1. Ge₃Te₄ (210) surface (#19): r2SCAN+rVV10 surface energy σ 0.30 J/m²
2. rhombohedral yttrium oxide fluoride (0001) surface (#166): r2SCAN surface energy σ 0.52 J/m²